First-principles data

Calculations on copper chromium vanadium oxide (CuCr2VO6) (R3, #146) with r2SCAN yield a FM stabilisation energy against the most favourable competing order of 15 meV per magnetic atom.